First-principles data

DFT-r2SCAN gives Al2BaGe2 (I4/mmm) a mean atoms-in-molecules (AIM) basin volume for Ba of 28.0 Å3, a mean atoms-in-molecules (AIM) basin volume for Al of 9.3 Å3 and a mean atoms-in-molecules (AIM) basin volume for Ge of 36.2 Å3.
DFT-r2SCAN gives InPtNd (P-62m) a mean atoms-in-molecules (AIM) basin volume for Nd of 19.8 Å3, a mean atoms-in-molecules (AIM) basin volume for Pt of 27.6 Å3 and a mean atoms-in-molecules (AIM) basin volume for In of 21.8 Å3.
DFT-r2SCAN predicts that SnCoSb (Pmn21) has a mean atoms-in-molecules (AIM) basin volume for Co of 14.1 Å3, a mean atoms-in-molecules (AIM) basin volume for Sn of 22.4 Å3 and a mean atoms-in-molecules (AIM) basin volume for Sb of 23.9 Å3.
DFT-r2SCAN gives Cu3Na2CsAs2 (R-3m) a mean atoms-in-molecules (AIM) basin volume for Cs of 40.8 Å3, a mean atoms-in-molecules (AIM) basin volume for Na of 10.6 Å3, a mean atoms-in-molecules (AIM) basin volume for Cu of 18.4 Å3 and a mean atoms-in-molecules (AIM) basin volume for As of 38.1 Å3.
DFT-r2SCAN predicts that AgNaF5 (C2/c) has a mean atoms-in-molecules (AIM) basin volume for Na of 8.9 Å3, a mean atoms-in-molecules (AIM) basin volume for Ag of 10.8 Å3 and a mean atoms-in-molecules (AIM) basin volume for F of 16.9 Å3.
DFT-r2SCAN predicts that Tb2Co3Ge5 (Ibam) has a mean atoms-in-molecules (AIM) basin volume for Tb of 16.2 Å3, a mean atoms-in-molecules (AIM) basin volume for Co of 13.8 Å3 and a mean atoms-in-molecules (AIM) basin volume for Ge of 17.5 Å3.
DFT-r2SCAN gives SrCu4Al2 (I4/mcm) a mean atoms-in-molecules (AIM) basin volume for Sr of 18.4 Å3, a mean atoms-in-molecules (AIM) basin volume for Cu of 18.0 Å3 and a mean atoms-in-molecules (AIM) basin volume for Al of 11.8 Å3.
r²SCAN+rVV10 predicts that C26H30I6N4S2 (P-1) has a mean atoms-in-molecules (AIM) basin volume for C of 9.4 Å3, a mean atoms-in-molecules (AIM) basin volume for H of 6.5 Å3, a mean atoms-in-molecules (AIM) basin volume for N of 12.4 Å3, a mean atoms-in-molecules (AIM) basin volume for S of 22.7 Å3 and a mean atoms-in-molecules (AIM) basin volume for I of 47.9 Å3.